Relaxed structures from a DFT study of these cases:
- B on Si's site with added H near the interface of Si3N4 on Si(001)
- B on Si's site near the interface of Si3N4 on Si(001)

They can include metastable forms and reference structures, such as a clean host or a free molecule. Learned potentials proposed many of the starting structures, and made any amorphous part.

A periodic cell (BH19N72Si162, charge -2), relaxed in r2SCAN:
254
Lattice="11.5491 0 0 0 11.5491 0 0.5542 0.4135 28.1478" pbc="T T T"
N 6.835 3.538 0.034
N 11.383 5.033 0.073
Si 6.558 8.952 0.061
N 6.544 10.641 0.121
H 0.123 5.975 0.306
N 4.017 3.935 0.457
N 4.145 0.214 0.568
Si 9.703 0.461 0.808
Si 9.915 4.559 0.987
Si 9.713 8.469 0.982
Si 2.462 3.47 1.153
Si 5.612 3.804 1.226
Si 2.535 11.523 1.244
Si 2.801 7.736 1.337
Si 5.631 11.417 1.42
Si 5.193 7.834 1.55
Si 9.954 2.377 2.223
Si 2.114 5.677 2.359
Si 9.76 6.392 2.381
Si 5.859 5.809 2.519
Si 9.624 10.212 2.488
Si 5.955 1.926 2.587
Si 2.147 9.646 2.589
Si 2.248 1.811 2.706
Si 5.705 9.678 2.935
Si 8.005 2.184 3.706
Si 0.175 6.064 3.717
Si 0.185 2.148 3.797
Si 7.851 6.047 3.761
Si 0.087 9.89 3.787
Si 3.942 5.791 3.915
Si 7.815 9.854 3.954
Si 4.111 1.923 4.078
Si 3.829 9.735 4.232
Si 0.178 4.111 5.121
Si 7.925 4.085 5.125
Si 0.164 0.227 5.219
Si 7.861 0.292 5.207
Si 0.172 7.93 5.171
Si 7.825 7.883 5.234
Si 4.034 3.93 5.314
Si 3.906 7.721 5.37
Si 3.961 0.109 5.53
Si 9.827 4.062 6.532
Si 9.779 7.831 6.524
Si 9.771 0.221 6.565
Si 2.055 4.026 6.584
Si 6.014 4.034 6.569
Si 5.916 7.844 6.61
Si 5.993 0.182 6.685
Si 1.982 7.889 6.697
Si 1.976 0.143 6.763
Si 9.525 9.791 7.752
Si 9.83 2.15 7.93
Si 2.038 2.138 7.994
Si 5.973 2.144 7.982
Si 2.047 5.931 7.974
Si 5.966 5.934 7.966
Si 9.833 5.955 7.95
Si 5.932 9.759 7.981
Si 1.919 9.761 8.168
H 10.88 9.682 8.844
Si 4.011 2.142 9.306
Si 7.917 2.144 9.312
Si 4.011 5.955 9.3
Si 7.895 5.955 9.312
Si 3.978 9.774 9.318
Si 11.705 2.068 9.38
Si 11.726 5.986 9.372
Si 7.826 9.744 9.35
B 0.428 9.733 9.569
Si 4.036 0.176 10.616
Si 7.922 0.183 10.613
Si 0.238 11.528 10.56
Si 11.73 4.048 10.727
Si 4.01 4.062 10.688
Si 7.896 4.064 10.711
Si 4.035 7.848 10.715
Si 7.905 7.822 10.749
Si 0.26 7.993 10.667
Si 5.978 0.218 11.926
Si 9.865 11.641 11.923
Si 2.114 0.193 11.958
Si 5.932 4.08 12.042
Si 2.117 4.074 12.095
Si 9.82 4.063 12.081
Si 2.13 7.831 12.116
Si 5.947 7.82 12.099
Si 9.874 7.811 12.054
Si 9.841 2.035 13.234
Si 5.905 2.121 13.315
Si 2.109 9.848 13.336
Si 9.815 9.754 13.344
Si 6.002 9.861 13.278
Si 2.16 2.095 13.351
Si 2.16 5.935 13.593
Si 5.902 5.908 13.558
Si 9.844 5.936 13.551
Si 7.89 2.005 14.514
Si 11.743 2.02 14.594
Si 4.075 10.015 14.582
Si 7.888 9.73 14.675
Si 11.733 9.776 14.709
Si 4.043 2.185 14.791
Si 7.848 5.846 14.897
Si 11.781 5.924 14.981
Si 4.042 5.92 15.116
Si 7.869 11.711 15.92
Si 4.143 8.209 15.98
Si 11.661 11.719 16.018
Si 4.03 0.277 16.131
Si 7.895 3.739 16.059
Si 11.735 3.792 16.093
Si 7.789 7.857 16.144
Si 11.859 7.976 16.243
Si 4.02 3.802 16.564
H 9.621 9.785 17.166
Si 9.7 0.676 17.281
Si 9.817 3.148 17.275
Si 9.757 8.293 17.305
Si 2.374 8.681 17.393
Si 6.047 11.694 17.383
Si 2.008 11.784 17.398
Si 5.928 8.522 17.468
Si 6.19 3.214 17.624
Si 1.828 3.306 17.722
N 6.092 10.127 18.188
N 2.126 10.246 18.272
N 6.304 1.544 18.455
N 1.641 1.637 18.489
N 2.792 7.441 18.562
H 6.397 6.658 18.81
N 5.684 7.382 18.767
N 9.822 3.994 18.874
N 6.668 4.331 18.939
N 1.355 4.522 18.942
H 11.6 7.181 18.908
H 6.839 10.092 18.893
N 4.037 5.105 19.442
Si 4.199 6.839 19.414
Si 9.939 11.15 19.394
Si 1.372 7.336 19.542
N 11.142 9.884 19.454
Si 9.834 8.705 19.611
Si 8.243 4.063 19.664
Si 11.348 4.246 19.754
Si 1.256 10.146 19.794
Si 0.792 1.364 20.045
N 8.759 10.071 20.121
N 10.679 0.861 20.235
Si 6.431 1.682 20.206
Si 5.389 4.299 20.178
Si 2.487 4.895 20.259
H 10.058 1.649 20.386
N 7.837 2.617 20.613
N 1.644 8.732 20.562
N 5.119 2.703 20.694
N 0.511 2.921 20.655
N 1.759 6.331 20.821
N 1.599 11.533 20.814
H 4.009 10.249 20.872
N 9.308 7.756 20.991
H 6.151 8.684 21.009
N 8.405 5.046 21.084
N 4.17 7.171 21.196
N 10.965 5.065 21.269
N 6.003 0.56 21.502
Si 2.59 7.721 21.537
H 6.529 5.79 21.605
Si 8.363 9.214 21.595
N 5.796 5.094 21.665
Si 9.607 6.146 21.683
N 6.634 9.218 21.732
N 3.101 4.369 21.81
N 3.999 10.394 21.883
Si 11.257 3.483 22.039
Si 8.307 3.586 21.99
Si 4.897 1.795 22.148
Si 4.298 5.697 22.209
Si 2.661 11.471 22.229
Si 5.712 10.571 22.287
N 3.182 1.572 22.36
N 9.792 2.776 22.381
H 11.597 8.757 22.484
Si 2.512 3.103 22.83
H 11.027 11.566 22.799
N 11.312 7.97 23.055
N 2.417 8.077 23.122
N 0.827 3.035 23.213
N 8.971 9.535 23.231
N 9.295 6.409 23.421
N 7.995 3.803 23.703
N 5.446 2.03 23.811
Si 9.82 8.08 23.834
N 2.105 10.837 23.808
N 10.896 11.518 23.809
N 8.226 0.939 23.854
Si 9.109 2.41 23.9
N 4.223 5.94 23.913
Si 1.109 7.429 23.938
N 6.059 10.818 23.998
N 1.36 5.785 24.085
H 4.444 7.92 24.23
Si 9.232 11.075 24.18
Si 2.675 9.245 24.323
Si 6.591 0.877 24.442
N 3.085 3.524 24.37
H 0.6 5.271 24.523
Si 8.392 5.318 24.481
Si 2.828 5.198 24.74
N 4.31 8.817 24.688
Si 11.985 2.741 24.836
Si 0.804 11.537 24.775
N 7.043 6.294 24.883
Si 5.496 5.634 25.019
N 10.279 2.505 25.07
Si 4.468 2.79 25.067
N 1.408 8.432 25.332
Si 5.566 9.764 25.285
N 1.296 1.485 25.528
N 10.097 8.395 25.557
N 5.237 4.134 25.789
N 11.942 4.085 25.893
N 8.807 10.833 25.853
N 9.104 4.87 26.016
N 11.889 10.714 26.146
N 6.575 1.005 26.184
N 3.924 1.725 26.309
Si 10.304 3.715 26.253
N 6.982 8.836 26.272
Si 11.664 9.037 26.269
Si 6.767 7.075 26.443
Si 8.815 9.221 26.359
N 2.809 5.338 26.477
N 4.743 10.576 26.508
N 5.192 6.515 26.564
Si 2.305 1.717 26.941
Si 5.034 0.627 27.002
H 4.056 10.023 27.004
Si 7.998 11.936 27.035
Si 4.434 5.06 27.069
Si 1.41 4.576 27.155
H 10.274 3.246 27.634
Si 8.575 5.077 27.692
N 7.794 6.583 27.681
Si 11.99 11.081 27.83
N 9.034 1.329 27.892
N 2.051 3.183 27.928
N 11.596 9.25 28.029
N 2.033 11.884 27.991
H 7.725 2.983 28.132
H 8.377 7.311 28.082
H 2.97 8.336 28.053
N 8.837 9.004 28.067

A periodic cell (BH19N72Si162, charge -2), relaxed in r2SCAN:
254
Lattice="11.5491 0 0 0 11.5491 0 0.5542 0.4135 28.1478" pbc="T T T"
N 6.857 3.535 0.042
N 11.393 5.029 0.084
Si 6.563 8.951 0.06
N 6.55 10.639 0.118
H 0.134 5.971 0.316
N 4.04 3.937 0.47
N 4.155 0.22 0.57
Si 9.71 0.454 0.811
Si 9.92 4.556 0.988
Si 9.718 8.465 0.979
Si 2.479 3.468 1.157
Si 5.64 3.805 1.238
Si 2.545 11.523 1.245
Si 2.813 7.735 1.34
Si 5.644 11.418 1.42
Si 5.209 7.836 1.56
Si 9.962 2.366 2.233
Si 2.124 5.675 2.362
Si 9.766 6.389 2.385
Si 5.882 5.819 2.542
Si 9.632 10.202 2.493
Si 5.986 1.915 2.6
Si 2.159 9.647 2.59
Si 2.261 1.809 2.712
Si 5.718 9.684 2.941
Si 0.181 6.065 3.719
Si 0.196 2.149 3.805
Si 8.034 2.155 3.751
Si 7.878 6.065 3.802
Si 0.098 9.889 3.791
Si 3.955 5.79 3.919
Si 7.826 9.851 3.971
Si 4.132 1.924 4.078
Si 3.839 9.74 4.233
Si 0.177 4.114 5.125
Si 7.933 4.081 5.131
Si 0.161 0.231 5.222
Si 0.163 7.93 5.17
Si 7.908 0.26 5.264
Si 4.032 3.93 5.314
Si 7.875 7.905 5.284
Si 3.922 7.723 5.364
Si 3.982 0.116 5.527
Si 9.825 4.074 6.539
Si 2.055 4.049 6.585
Si 6.014 4.032 6.563
Si 5.928 7.848 6.611
Si 9.83 7.902 6.617
Si 9.823 0.146 6.655
Si 1.992 0.171 6.739
Si 6.005 0.177 6.697
Si 1.994 7.891 6.675
Si 9.826 2.154 7.92
Si 5.972 2.146 7.984
Si 2.013 2.157 7.988
Si 2.002 5.947 7.985
Si 5.962 5.931 7.962
Si 9.852 5.962 7.961
Si 5.964 9.754 7.999
Si 1.848 9.78 8.114
Si 10.01 9.777 8.09
Si 3.993 2.149 9.289
Si 7.912 2.143 9.311
Si 3.99 5.961 9.272
Si 7.894 5.953 9.3
Si 7.935 9.737 9.323
Si 3.951 9.771 9.289
B 11.705 9.802 9.276
Si 11.68 2.109 9.381
Si 11.705 6.105 9.421
Si 11.703 11.515 10.466
Si 4.004 0.176 10.59
Si 7.89 0.175 10.6
Si 3.986 4.072 10.668
Si 7.882 4.067 10.703
Si 11.708 4.108 10.689
Si 4.014 7.844 10.692
Si 7.867 7.819 10.734
Si 11.719 8.301 10.755
H 11.731 9.55 11.85
Si 5.943 0.215 11.906
Si 9.837 11.637 11.902
Si 2.048 11.72 11.887
Si 5.909 4.082 12.025
Si 2.084 4.072 12.071
Si 9.811 4.062 12.068
Si 2.114 7.828 12.079
Si 5.914 7.836 12.08
Si 9.797 7.788 12.065
Si 9.819 2.03 13.212
Si 2.124 2.074 13.293
Si 5.882 2.12 13.295
Si 9.789 9.747 13.321
Si 2.059 9.845 13.284
Si 5.967 9.87 13.276
Si 5.878 5.917 13.538
Si 9.8 5.922 13.549
Si 2.134 5.932 13.555
Si 7.867 2.007 14.495
Si 11.724 2.012 14.568
Si 4.024 10.027 14.55
Si 7.864 9.741 14.66
Si 11.701 9.768 14.679
Si 4.006 2.176 14.752
Si 7.815 5.846 14.892
Si 11.76 5.925 14.954
Si 4.013 5.929 15.082
Si 7.841 11.716 15.909
Si 7.873 3.735 16.048
Si 4.115 8.224 15.953
Si 11.643 11.71 15.998
Si 4.011 0.278 16.111
Si 11.717 3.788 16.07
Si 7.761 7.865 16.129
Si 11.835 7.978 16.226
Si 3.991 3.799 16.532
H 9.601 9.783 17.149
Si 9.683 0.673 17.263
Si 9.8 3.149 17.261
Si 9.733 8.291 17.291
Si 5.9 8.528 17.447
Si 2.352 8.674 17.38
Si 6.022 11.701 17.372
Si 1.989 11.784 17.382
Si 6.173 3.213 17.617
Si 1.809 3.307 17.708
N 6.065 10.132 18.172
N 2.111 10.244 18.256
N 6.278 1.548 18.451
N 1.626 1.638 18.474
N 2.772 7.438 18.551
N 5.661 7.384 18.746
H 6.378 6.664 18.784
N 9.812 3.993 18.863
N 6.656 4.331 18.931
N 1.343 4.523 18.933
H 11.582 7.183 18.906
H 6.812 10.094 18.875
N 4.025 5.104 19.436
Si 4.183 6.838 19.401
N 11.132 9.886 19.442
Si 9.928 11.153 19.381
Si 1.357 7.335 19.536
Si 9.823 8.706 19.598
Si 8.233 4.063 19.654
Si 11.337 4.245 19.745
Si 1.246 10.147 19.781
Si 0.784 1.364 20.034
N 8.75 10.073 20.114
N 10.671 0.863 20.221
Si 6.419 1.686 20.2
Si 5.38 4.303 20.173
Si 2.476 4.894 20.253
H 10.051 1.65 20.376
N 7.83 2.617 20.605
N 0.507 2.921 20.649
N 1.632 8.734 20.554
N 5.112 2.708 20.695
N 1.748 6.332 20.815
N 1.594 11.534 20.803
H 4.006 10.245 20.868
N 9.303 7.758 20.984
H 6.146 8.687 21.008
N 8.399 5.045 21.075
N 4.16 7.173 21.186
N 10.957 5.064 21.262
N 5.998 0.563 21.499
Si 2.581 7.722 21.527
H 6.521 5.796 21.596
Si 8.359 9.216 21.589
N 5.788 5.101 21.658
Si 9.6 6.146 21.673
N 6.63 9.22 21.73
N 3.093 4.375 21.808
N 3.995 10.396 21.879
Si 11.254 3.483 22.033
Si 8.305 3.585 21.981
Si 4.893 1.797 22.148
Si 4.291 5.702 22.205
Si 2.656 11.473 22.22
Si 5.708 10.573 22.284
N 3.178 1.574 22.358
N 9.79 2.773 22.373
H 11.597 8.749 22.471
Si 2.51 3.107 22.828
H 11.03 11.563 22.798
N 11.312 7.968 23.051
N 2.416 8.077 23.116
N 0.825 3.04 23.211
N 8.97 9.537 23.226
N 9.292 6.411 23.413
N 7.996 3.804 23.696
N 5.446 2.031 23.811
Si 9.82 8.081 23.827
N 2.103 10.838 23.802
N 10.897 11.519 23.808
N 8.227 0.94 23.852
Si 9.11 2.411 23.894
N 4.224 5.941 23.913
Si 1.11 7.43 23.935
N 6.057 10.82 23.996
N 1.361 5.787 24.093
H 4.443 7.922 24.23
Si 9.232 11.076 24.176
Si 2.674 9.247 24.315
Si 6.592 0.879 24.44
N 3.086 3.525 24.369
H 0.601 5.274 24.531
Si 8.393 5.319 24.474
Si 2.83 5.199 24.745
N 4.309 8.82 24.686
Si 11.989 2.743 24.835
Si 0.805 11.538 24.773
N 7.044 6.294 24.882
Si 5.497 5.635 25.018
N 10.282 2.509 25.063
Si 4.469 2.79 25.066
N 1.409 8.435 25.327
Si 5.566 9.766 25.284
N 1.299 1.486 25.528
N 10.099 8.395 25.552
N 5.241 4.133 25.79
N 11.947 4.082 25.901
N 8.81 10.832 25.851
N 9.109 4.873 26.009
N 11.892 10.715 26.146
N 6.58 1.006 26.183
Si 10.306 3.715 26.25
N 3.928 1.725 26.309
N 6.984 8.835 26.273
Si 11.666 9.037 26.266
Si 6.771 7.074 26.442
Si 8.818 9.221 26.356
N 2.817 5.333 26.484
N 4.748 10.578 26.511
N 5.196 6.514 26.566
Si 2.31 1.715 26.942
Si 5.04 0.629 27.002
H 4.056 10.027 27.003
Si 8.004 11.935 27.032
Si 4.445 5.058 27.076
Si 1.417 4.573 27.162
H 10.262 3.242 27.629
Si 8.586 5.079 27.686
N 7.799 6.582 27.679
Si 11.997 11.078 27.83
N 9.041 1.323 27.894
N 2.064 3.18 27.934
N 11.601 9.247 28.027
N 2.04 11.881 27.992
H 7.75 2.981 28.143
H 8.381 7.311 28.081
H 2.993 8.333 28.054
N 8.843 9.002 28.064

A periodic cell (BH19N72Si162, charge -1, net moment 1 μB), relaxed in r2SCAN:
254
Lattice="11.5491 0 0 0 11.5491 0 0.5542 0.4135 28.1478" pbc="T T T"
N 6.86 3.548 0.036
N 11.401 5.038 0.086
Si 6.565 8.959 0.051
N 6.557 10.647 0.122
H 0.126 5.992 0.29
N 4.041 3.953 0.468
N 4.16 0.229 0.573
Si 9.714 0.466 0.804
Si 9.924 4.57 0.982
Si 9.719 8.477 0.977
Si 2.483 3.477 1.151
Si 5.642 3.82 1.228
Si 2.55 11.532 1.243
Si 2.816 7.744 1.334
Si 5.649 11.428 1.417
Si 5.211 7.848 1.552
Si 9.966 2.383 2.22
Si 2.128 5.686 2.355
Si 9.769 6.403 2.381
Si 5.885 5.834 2.535
Si 9.633 10.216 2.488
Si 5.99 1.935 2.582
Si 2.163 9.655 2.585
Si 2.268 1.822 2.707
Si 5.72 9.691 2.936
Si 8.032 2.182 3.729
Si 0.185 6.08 3.709
Si 0.201 2.17 3.788
Si 7.881 6.084 3.797
Si 0.1 9.905 3.779
Si 3.958 5.807 3.913
Si 7.826 9.867 3.962
Si 4.145 1.949 4.062
Si 3.843 9.754 4.227
Si 0.182 4.131 5.113
Si 7.93 4.1 5.123
Si 0.163 0.255 5.197
Si 7.892 0.29 5.231
Si 0.167 7.946 5.157
Si 4.045 3.948 5.307
Si 7.875 7.923 5.28
Si 3.927 7.738 5.361
Si 4.002 0.14 5.5
Si 9.827 4.09 6.524
Si 9.805 0.199 6.601
Si 6.019 4.045 6.568
Si 2.062 4.059 6.568
Si 5.931 7.86 6.611
Si 9.837 7.938 6.605
Si 2.011 0.218 6.691
Si 6.009 0.192 6.691
Si 1.992 7.922 6.666
Si 9.815 2.174 7.909
Si 9.814 5.987 7.936
Si 2.029 2.174 7.979
Si 5.974 2.155 7.984
Si 5.968 5.946 7.966
Si 2.055 5.966 7.957
Si 5.966 9.765 7.995
Si 9.974 9.857 8.022
Si 1.883 9.847 8.056
B 11.7 10.029 9.123
Si 3.999 2.155 9.292
Si 7.912 2.151 9.313
Si 11.713 5.885 9.331
Si 4.005 5.963 9.292
Si 7.891 5.956 9.318
Si 3.95 9.786 9.284
Si 7.941 9.754 9.315
Si 11.682 2.119 9.35
H 11.665 9.006 9.921
Si 11.707 11.59 10.439
Si 4.008 0.179 10.591
Si 7.892 0.178 10.599
Si 11.711 4.027 10.738
Si 3.994 4.067 10.681
Si 7.88 4.065 10.714
Si 7.88 7.835 10.732
Si 4.01 7.859 10.693
Si 11.74 7.55 10.943
Si 5.946 0.215 11.911
Si 9.845 11.635 11.895
Si 2.048 11.714 11.882
Si 5.913 4.079 12.042
Si 2.104 4.063 12.094
Si 9.797 4.054 12.091
Si 9.768 7.742 12.15
Si 5.921 7.825 12.092
Si 2.154 7.791 12.165
Si 9.821 2.015 13.228
Si 2.129 2.058 13.312
Si 5.883 2.114 13.306
Si 9.8 9.752 13.333
Si 2.07 9.851 13.313
Si 5.976 9.864 13.272
Si 2.154 5.898 13.618
Si 5.88 5.905 13.561
Si 9.786 5.883 13.615
Si 7.866 1.99 14.506
Si 11.727 2.007 14.579
Si 4.042 10.008 14.567
Si 7.868 9.723 14.667
Si 11.708 9.764 14.703
Si 4.012 2.166 14.768
Si 7.799 5.814 14.938
Si 11.763 5.91 14.986
Si 4.032 5.896 15.132
Si 7.85 11.7 15.918
Si 4.122 8.203 15.969
Si 11.644 11.71 16.012
Si 4.014 0.266 16.122
Si 7.866 3.708 16.069
Si 11.721 3.774 16.089
Si 7.771 7.85 16.143
Si 11.841 7.965 16.242
Si 4.005 3.777 16.563
H 9.609 9.777 17.141
Si 9.685 0.664 17.278
Si 9.8 3.136 17.274
Si 9.74 8.287 17.303
Si 2.36 8.67 17.392
Si 6.03 11.681 17.386
Si 1.992 11.775 17.395
Si 5.909 8.515 17.46
Si 6.175 3.184 17.635
Si 1.815 3.296 17.724
N 6.07 10.115 18.185
N 2.113 10.237 18.262
N 6.289 1.523 18.462
N 1.628 1.628 18.482
N 2.776 7.429 18.554
N 5.666 7.364 18.744
H 6.375 6.635 18.775
N 9.813 3.983 18.868
N 6.658 4.315 18.934
N 1.346 4.516 18.937
H 11.587 7.175 18.908
H 6.809 10.079 18.898
N 4.027 5.093 19.435
Si 4.186 6.827 19.406
N 11.133 9.881 19.446
Si 9.93 11.147 19.396
Si 1.36 7.327 19.544
Si 9.824 8.704 19.609
Si 8.235 4.054 19.662
Si 11.339 4.239 19.751
Si 1.248 10.14 19.792
Si 0.785 1.358 20.046
N 8.749 10.069 20.119
N 10.672 0.859 20.23
Si 6.426 1.673 20.214
Si 5.38 4.291 20.177
Si 2.479 4.886 20.259
H 10.052 1.644 20.397
N 7.833 2.61 20.613
N 1.637 8.726 20.557
N 5.114 2.696 20.695
N 0.51 2.916 20.655
N 1.754 6.324 20.82
N 1.596 11.528 20.81
H 4.01 10.243 20.873
N 9.302 7.754 20.987
H 6.138 8.664 21.034
N 8.401 5.04 21.077
N 4.165 7.167 21.185
N 10.96 5.061 21.263
N 6.001 0.556 21.509
Si 2.587 7.718 21.533
H 6.527 5.785 21.594
Si 8.357 9.211 21.597
N 5.792 5.092 21.658
Si 9.602 6.143 21.677
N 6.63 9.213 21.739
N 3.1 4.367 21.81
N 3.996 10.39 21.884
Si 11.257 3.482 22.04
Si 8.306 3.583 21.988
Si 4.894 1.792 22.153
Si 4.296 5.696 22.207
Si 2.66 11.469 22.228
Si 5.709 10.567 22.293
N 3.179 1.57 22.362
N 9.792 2.773 22.379
H 11.602 8.761 22.484
Si 2.513 3.103 22.834
H 11.033 11.568 22.8
N 11.315 7.971 23.051
N 2.42 8.076 23.119
N 0.828 3.039 23.215
N 8.973 9.537 23.229
N 9.297 6.412 23.414
N 7.998 3.806 23.702
N 5.448 2.033 23.813
Si 9.824 8.082 23.83
N 2.106 10.837 23.807
N 10.9 11.522 23.81
N 8.229 0.942 23.854
Si 9.112 2.412 23.901
N 4.228 5.942 23.912
Si 1.112 7.429 23.936
N 6.059 10.82 24.002
N 1.364 5.786 24.088
H 4.447 7.923 24.238
Si 9.236 11.079 24.177
Si 2.677 9.246 24.32
Si 6.595 0.88 24.441
N 3.089 3.526 24.373
H 0.603 5.271 24.521
Si 8.396 5.323 24.476
Si 2.833 5.201 24.742
N 4.311 8.821 24.693
Si 11.99 2.745 24.839
Si 0.808 11.54 24.775
N 7.049 6.3 24.882
Si 5.502 5.639 25.017
N 10.283 2.511 25.07
Si 4.474 2.795 25.068
N 1.411 8.433 25.33
Si 5.566 9.769 25.289
N 1.302 1.488 25.532
N 10.102 8.397 25.555
N 5.244 4.139 25.792
N 11.95 4.086 25.901
N 8.816 10.838 25.853
N 9.115 4.882 26.01
N 11.898 10.716 26.148
N 6.583 1.01 26.184
N 3.932 1.731 26.312
Si 10.309 3.722 26.251
N 6.988 8.843 26.278
Si 11.67 9.038 26.267
Si 6.774 7.08 26.441
Si 8.824 9.227 26.356
N 2.819 5.341 26.482
N 4.752 10.581 26.519
N 5.198 6.522 26.564
Si 2.313 1.722 26.942
Si 5.043 0.635 27.002
H 4.05 10.037 27.002
Si 8.008 11.943 27.031
Si 4.446 5.068 27.071
Si 1.42 4.581 27.159
H 10.265 3.257 27.634
Si 8.589 5.09 27.682
N 7.799 6.591 27.683
Si 12.002 11.083 27.828
N 9.042 1.334 27.895
N 2.066 3.189 27.935
H 2.99 8.341 28.05
N 11.606 9.253 28.031
N 2.043 11.89 27.995
H 7.748 2.992 28.134
H 8.385 7.321 28.076
N 8.846 9.009 28.065
